rutile NiF2
functional: PBEsol+U
wavenumber of the highest-lying longitudinal polar phonon: 539 1/cm

CaZnVF6 in #163
functional: r²SCAN+U and HSE06
wavenumber of the highest-lying longitudinal polar phonon: 520 1/cm

CuInO(PO4) in Pnma
functional: r²SCAN and HSE06
wavenumber of the highest-lying longitudinal polar phonon: 1184 1/cm

ordered CdTe0.25Se0.75 in #160
functional: r²SCAN and r²SCAN+rVV10
wavenumber of the highest-lying longitudinal polar phonon: 201 1/cm

ordered Rb0.5Na3.5CoO3 in #12
functional: r²SCAN and HSE06
wavenumber of the highest-lying longitudinal polar phonon: 697 1/cm

CaPdPt2O6 in #65
functional: DFT-r2SCAN
wavenumber of the highest-lying longitudinal polar phonon: 684 1/cm

Al2(PO4)(OH)3 in #12
functional: DFT-r2SCAN
wavenumber of the highest-lying longitudinal polar phonon: 3730 1/cm

scheelite-type ScVO4
functional: DFT-r2SCAN
wavenumber of the highest-lying longitudinal polar phonon: 914 1/cm

Cu2ZnSiTe2Se2 in #42
functional: DFT-r2SCAN
wavenumber of the highest-lying longitudinal polar phonon: 381 1/cm

Na2PtC2 in P-3m1
functional: DFT-r2SCAN
wavenumber of the highest-lying longitudinal polar phonon: 568 1/cm

SiSe in #36
functional: r²SCAN and r²SCAN+rVV10
wavenumber of the highest-lying longitudinal polar phonon: 528 1/cm

InVTe2O8 in #14
functional: r²SCAN and r²SCAN+rVV10
wavenumber of the highest-lying longitudinal polar phonon: 992 1/cm

Pb3GeO5 in #4
functional: DFT-r2SCAN
wavenumber of the highest-lying longitudinal polar phonon: 765 1/cm

Bi7O5F11 in C2
functional: DFT-r2SCAN
wavenumber of the highest-lying longitudinal polar phonon: 617 1/cm

Fe3OF5 in #12
functional: r²SCAN+U and HSE06
wavenumber of the highest-lying longitudinal polar phonon: 703 1/cm

anti-CdCl2-type Cs2O
functional: r²SCAN and r²SCAN+rVV10
wavenumber of the highest-lying longitudinal polar phonon: 340 1/cm